Simulation summary

HSE06 run on Ba₅TaN₄F₂ (Cm), phosphorus replacing nitrogen (4-fold site), substitution level 1/12 finished: DOS within ~0.4 eV of EF = 0.191 states/eV per atom
PBEsol run on Ag₂VAsO₆ (P1̄), titanium replacing vanadium, substitution level 1/4 finished: M_tot per cell = 0.958 μB, maximum site-projected spin moment = 0.113 μB
HISS run on H₃Sn₂PCO₃Cl₂ (P1̄), arsenic replacing phosphorus, substitution level 1/4 finished: computed maximum bandgap in the neighbourhood of the Fermi energy = 4.615 eV, computed E_LUMO − E_HOMO = 4.615 eV
HSE06 run on TiRhPtAu (I-4m2), Ga substituting for Au, 1 in 8 finished: substitution energy = -1.87 eV
PBEsol run on TiTa₂Si₂(100) surface (P4/mbm), 9.9 Å thick finished: DOS within ~0.2 eV of EF = 0.760 states/eV per atom
HSE06 run on Zr₂N₂O(001) surface (C2/m), 12.2 Å thick finished: mean distance to the closest neighbouring atom = 2.042 angstrom, height difference between the highest and lowest nuclei in the film = 10.80 angstrom, minimum nearest-neighbour distance = 1.901 angstrom
SevenNet-0 (machine-learned potential) run on inverse Heusler Fe₂CoSi, neutral cobalt monovacancy, relative to the pure elements, supercell of 32 atoms finished: defect formation energy = 1.28 eV
r2SCAN+SOC run on InVSe₂ (P6̄m2), cadmium replacing indium, substitution level 1/9 finished: DOS within ~0.4 eV of EF = 0.547 states/eV per atom
optB88-vdW run on Ti3WRu4 (R-3m), neutral Ru-on-Ti antisite (site 2 of 2), 32-atom cell, from the pure elements (remark: doubtful: it includes the strain energy of another functional's geometry) finished: defect formation energy = 1.51 eV
MVS run on TiAl3-type Pd₃In finished: DOS within ~0.4 eV of EF = 0.441 states/eV per atom
r2SCAN run on β-strontium disilicide, barium replacing strontium, substitution level 1/10 finished: substitution energy = 0.18 eV
PBEsol run on Na2Cu2ZrS4 (C2/m), (010) surface, 7.4 Å film finished: electron affinity = 3.56 eV